Computed values

tetragonal Ru-Rh-Pt compound RuRh₂Pt [I4/mmm, tetragonal]; GGA-PBEsol; ρ(300 K) 7.7 μΩ·cm